| crystal | space group | system | functional | remark | result | expt. |
|---|---|---|---|---|---|---|
| BaCaPH | P63mc | - | DFT (PBEsol) | - | elastic stiffness constant C13 28.19 GPa; elastic stiffness constant C33 36.69 GPa; elastic stiffness constant C44 23.90 GPa; Poisson's ratio from the Hill-averaged bulk and shear moduli 0.293; longitudinal sound speed in the polycrystalline material 4.198 km s⁻¹; isotropic aggregate VS 2.273 km s⁻¹ | - |
| ScLuTe₃ | No. 36 | - | SOGGA11 | - | hole eff. mass (directional harmonic avg.) 0.411 m_e | - |
| BaSrCa₂N₈ | No. 3 | - | SevenNet-l3i5 (machine-learned potential) | - | isotropic aggregate VS 2.350 km s⁻¹; Debye characteristic temperature from elastic data 313.4 K | - |
| MgTe | No. 166 | +1% biaxial strain in the (0001) plane | MACE-MPA-0+D3(BJ) (machine-learned potential) | without LO-TO splitting | ω_max(Γ) 248 cm-1 | - |
| L12 FePt3 | Pm-3m | +0.8% biaxial strain in the (001) plane | MVS | not the ground state | net spin moment 1.27 μB per atom | unstrained FePt3 (disordered fcc, Fm-3m): saturation moment per atom = 1 μB (disordered by cold working, low temperature) |
| Au₂Al₂S₃Se | No. 5 | - | r2SCAN meta-GGA | - | ΔEf -0.71 eV/atom | - |
| LaScAsTe | No. 160 | - | DFT (PBEsol) | - | Debye characteristic temperature from elastic data 288.9 K | - |
| Na₂ScO₆Cl | No. 148 | - | r2SCAN meta-GGA | - | computed smallest valence-to-conduction band gap at the same k-point 1.645 eV | - |
| Al₂CO | No. 122 | - | SCAN+rVV10 | - | hole eff. mass (directional harmonic avg.) 1.297 m_e; energy relative to the R3̄m phase 30.24 meV atom⁻¹ | - |
| Pt₂Cu₅Ni | No. 139 | +1% biaxial strain in the (100) plane | DFT (PBEsol) | doubtful: the average over energy may be far from the value at the Fermi level itself, and can even change the other way | near-Fermi-level density of states (DOS, window half-width ≈ 0.2 eV) 0.772 states/eV per atom | - |
| PbGeSTe | No. 8 | - | DFT (PBEsol) | - | computed bandgap 0.39 eV | - |
| KRbMg2As2 | P4mm | - | r2SCAN meta-GGA | - | hole eff. mass (directional harmonic avg.) 0.660 m_e | - |
| LaNiSb | No. 216 | - | PET-OMAD-S (machine-learned potential) | without LO-TO splitting | ω_max(Γ) 154 cm-1 | - |
| TlGa4AlP6 | P3m1 | - | HISS | without LO-TO splitting | ω_max(Γ) 478 cm-1 | - |
| In3AlN3As | Cm | - | HSE06 hybrid DFT | - | computed bandgap 0.60 eV | - |
| ZrAgSn | No. 107 | - | r2SCAN meta-GGA | - | volume per atom 21.1 A^3/atom | - |